Simulation summary

potassium nickel titanium sulfide KNiTiS3 (P21/m), (001) facet | r²SCAN | E_vac − E_VBM: 5.2 eV
(110)-oriented K2HgGeSe4 surface (I-42m) | r²SCAN | E_vac − E_VBM: 3.7 eV
calcium magnesium silicide CaMgSi (Pnma), (100) facet | r²SCAN | E_vac − E_VBM: 2.1 eV
ScGaO3 (P63cm), (11-20) surface | r²SCAN | E_vac − E_VBM: 6.7 eV
Pb4Ti2Sb2O13 (Imm2), (010) surface | r²SCAN+rVV10 | E_vac − E_VBM: 6.2 eV
C4S2F12 (P21/c), (100) surface | r²SCAN+D4 | E_vac − E_VBM: 8.2 eV
spinel CdAl2O4 (Fd-3m), (311) surface | r²SCAN | E_vac − E_VBM: 5.9 eV
Ni2O(SO4) (C2/m), (001) surface | r²SCAN+U | E_vac − E_VBM: 7.5 eV
(110)-oriented chalcopyrite AgAlTe2 surface | r²SCAN+rVV10 | E_vac − E_VBM: 5.6 eV
scandium indium sulfide ScInS3 (Cmc21), (010) facet | r²SCAN | E_vac − E_VBM: 6.8 eV
thallium silver telluride TlAgTe (Pnma), (100) facet | r²SCAN | E_vac − E_VBM: 4.3 eV
K3YSb2O6 (P-3m1), (0001) surface | r²SCAN | E_vac − E_VBM: 3.8 eV